Formula & Space group & System & Functional & Remark & Work function Φ [eV] \\
\hline
tetragonal intermetallic TaCoAl$_2$ & P4/mmm, No. 123 & (110)-oriented surface, 10.0 Å thick & GGA-PBEsol & - & 4.48 \\
tetragonal intermetallic Nb$_4$VIr$_5$ & P4/mmm, No. 123 & (110)-oriented surface, 4.0 Å thick & HSE06 & - & 4.43 \\
orthorhombic intermetallic MnFe$_2$Co$_2$ & Fmmm, No. 69 & (001)-oriented surface, 9.9 Å thick & r²SCAN & - & 4.51 \\
tetragonal intermetallic CaRuSn & P4/nmm, No. 129 & (100)-oriented surface, 9.0 Å thick & HSE06 & - & 3.55 \\
monoclinic technetium phosphide Tc$_2$P$_3$ & C2/m, No. 12 & (100)-oriented surface, 5.1 Å thick & HSE06 & - & 4.97 \\
CaNiAl & - & (010) film, about 8 Å thick (on the ordered crystal's own axes), with Pt for the outermost Ni & GGA-PBEsol & - & 3.28 \\
monoclinic intermetallic La$_3$Rh$_2$In$_3$ & C2/m, No. 12 & (010)-oriented surface, 4.8 Å thick & HSEsol & - & 3.17 \\
tetragonal cesium cobalt phosphide CsCo$_2$P$_2$ & I4/mmm, No. 139 & (101)-oriented surface, 14.1 Å thick & r²SCAN & - & 3.82 \\
tetragonal intermetallic Co$_3$Pd & I4/mmm, No. 139 & (100)-oriented surface, 3.6 Å thick & HSE06 & doubtful: the run may have ended in a false, metastable or unconverged electronic or spin state & 4.49 \\
trigonal magnesium zirconium antimonide MgZrSb$_2$ & P-3m1, No. 164 & (10-10)-oriented surface, 3.5 Å thick & r2SCAN+SOC & - & 4.41 \\
orthorhombic intermetallic Pt$_4$Pd$_3$ & Immm, No. 71 & (100)-oriented surface, 6.9 Å thick & r2SCAN+SOC & - & 4.85 \\
tetragonal calcium yttrium arsenide CaY$_2$As$_2$ & P4/mbm, No. 127 & (100)-oriented surface, 3.9 Å thick & optB88-vdW & doubtful & 2.61 \\
trigonal intermetallic YScCu$_2$Ga$_2$ & P-3m1, No. 164 & (11-20)-oriented surface, 4.2 Å thick & r2SCAN+D3(BJ)-ATM & - & 3.93 \\
cubic intermetallic MgLa$_2$Al & Fm-3m, No. 225 & (110)-oriented surface, 8.1 Å thick & r2SCAN+SOC & - & 3.31 \\
NbW2Mo8 & C2/m & (100) surface, 11.2 Å film & HSE06 & - & 3.77 \\
NbRhPt3 & Cmcm & (001) surface, 5.8 Å film & GGA-PBEsol & - & 4.98 \\